Computed values

TaSi₂ (P6₂22), substitutional Au on the Si site (Au_Si) by PBEsol on r2SCAN geometries (remark: not checked against measurements) => dissolution energy of Au with elemental bulk Au and Si as reference states 1.50 eV